[DFT (PBE)] Ta2NbGe3Si3(001) slab (C2), t_film = 20.1 Å: surface energy γ = 2.03 J/m^2
[PET-MAD-S 1.6 (machine-learned potential)] lautite (CuAsS), (001) surface, t_film = 10.7 Å: surface energy γ = 1.10 J/m^2
[MACE-MPA-0 (machine-learned potential)] Al2NP(11-20) slab (R3m), t_film = 7.0 Å: surface energy γ = 0.64 J/m^2
[MACE-MPA-0 (machine-learned potential)] HfTiS4 (hafnium titanium sulfide) (Pc), (010) surface, t_film = 18.6 Å: surface energy γ = 0.88 J/m^2
[DFT (r2SCAN)] intermetallic TaNbAl6(010) slab (C2/m), t_film = 9.6 Å (remark: doubtful: it includes the strain energy of another functional's geometry): surface energy γ = 2.17 J/m^2
[PET-MAD-S 1.6+D3(BJ) (machine-learned potential)] T2-MgAl2C2(10-11) slab (P-3m1), t_film = 5.2 Å: surface energy γ = 1.78 J/m^2
[DFT (PBE)] MnFeTe2 (manganese iron telluride) (P-3m1), (10-10) surface, t_film = 10.8 Å: surface energy γ = 0.55 J/m^2
[Stillinger-Weber (force field)] Cd2ZnS2Se(010) slab (Imm2), t_film = 8.3 Å: surface energy γ = 0.93 J/m^2
[DFT-LDA] IrPtGe2 (iridium platinum germanide) (Pmn21), (010) surface, t_film = 11.0 Å: surface energy γ = 2.33 J/m^2
[SevenNet-l3i5 (machine-learned potential)] CsSrBr3 (cesium strontium bromide) (Pnma), (001) surface, t_film = 4.0 Å: surface energy γ = 0.17 J/m^2
[DFT (PBE)] In2PAs(110) slab (I-42d), t_film = 4.3 Å: surface energy γ = 0.40 J/m^2
[DFT (PBE)] Zr2N (P42/mnm), (100) surface, 13.4 Å film (remark: doubtful: it includes the strain energy of another functional's geometry): surface energy γ = 2.29 J/m^2
[DFT (PBE)] MnP-type NiSi (Pnma), (001) surface, 11.0 Å film (remark: doubtful: it includes the strain energy of another functional's geometry): surface energy γ = 1.86 J/m^2
[DFT (PBE)] B27 TiSi(010) slab, t_film = 3.6 Å (remark: doubtful: it includes the strain energy of another functional's geometry): surface energy γ = 1.97 J/m^2
[DFT (PBE)] TeS3 (Im-3m), (111) surface, 9.6 Å film: surface energy γ = -0.22 J/m^2
[EAM (force field)] intermetallic CuFe(11-20) slab (R-3m), t_film = 7.4 Å: surface energy γ = 1.70 J/m^2
[AM05] stishovite (SiO2), (100) surface, t_film = 14.7 Å (remark: doubtful: it includes the strain energy of another functional's geometry): surface energy γ = 1.39 J/m^2; vs expt.: SiO2 (phase not stated): mean surface energy = 0.287 J/m² (surface free energy in vacuo)
[EAM (force field)] Cu(001) slab, t_film = 3.6 Å: surface energy γ = 1.30 J/m^2; vs expt.: Cu (Fm-3m): mean surface energy = 1.67 J/m²
[DFT (PBEsol)] fcc La (Fm-3m), (001) surface, 5.1 Å film: surface energy γ = 0.86 J/m^2
[RPBE] intermetallic LiPt(11-20) slab (P-6m2), t_film = 8.3 Å (remark: doubtful: it includes the strain energy of another functional's geometry): surface energy γ = 1.29 J/m^2
[SevenNet-0 (machine-learned potential)] B33 HfNi (Cmcm), (001) surface, 4.1 Å film: surface energy γ = 1.89 J/m^2
[DFT-LDA] HfTiN2 (hafnium titanium nitride) (P4/mmm), (110) surface, t_film = 6.5 Å: surface energy γ = 1.78 J/m^2
[vdW-DF-cx] delafossite CuInO2(11-20) slab (R-3m), t_film = 5.0 Å (remark: doubtful: it includes the strain energy of another functional's geometry): surface energy γ = 1.22 J/m^2
[DFT (PBEsol)] intermetallic CrCo(110) slab (P4/mmm), t_film = 3.5 Å (remark: doubtful): surface energy γ = 3.45 J/m^2
[DFT (PBE)] CrSi2-type TaGe2(0001) slab, t_film = 9.0 Å (remark: doubtful: it includes the strain energy of another functional's geometry): surface energy γ = 1.73 J/m^2
[DFT (r2SCAN)] rutile TiO2(100) slab, t_film = 13.9 Å (remark: doubtful: it includes the strain energy of another functional's geometry): surface energy γ = 0.95 J/m^2; vs expt.: TiO2 (rutile, P42/mnm): mean surface energy = 2.2 J/m² (anhydrous surface)
[WC] Te-I(0001) slab, t_film = 6.0 Å (remark: doubtful: it includes the strain energy of another functional's geometry): surface energy γ = 0.22 J/m^2
[DFT (r2SCAN)] AlSb (aluminum antimonide), (110) surface, t_film = 17.6 Å: surface energy γ = 0.66 J/m^2
[SevenNet-l3i5 (machine-learned potential)] karrooite (MgTi2O5) (Cmcm), (001) surface, 15.2 Å film: surface energy γ = 1.05 J/m^2
[DFT (PBE)] CoFe (P-6m2), (11-20) surface, 6.1 Å film (remark: doubtful: it includes the strain energy of another functional's geometry): surface energy γ = 2.71 J/m^2
[Tersoff (force field)] zinc-blende GaN (F-43m), (110) surface, 9.6 Å film: surface energy γ = 2.04 J/m^2
[SevenNet-l3i5 (machine-learned potential)] hcp Ir(11-20) slab, t_film = 6.9 Å: surface energy γ = 2.41 J/m^2